LAK on r2SCAN geometries run on low-density amorphous InGaZnO₄ (4.75 g/cm³), O atom (bonded to 2 Ga and 1 Zn; 2.22 Å from the defect) at interstitial H (charge -1; as a hydroxyl; nearest metals In at 2.7 Å, In at 2.8 Å, In at 2.8 Å, Ga at 2.8 Å and Ga at 2.9 Å) (remark: such values missed their lab check; a learned potential made the glass; it may ionize in a larger cell; metals trap two of the electrons, and in HSE06 such forms are almost never as stable as charge +1; includes a lasting rearrangement of the glass) finished: C_Q(¹⁷O) = 4.73 MHz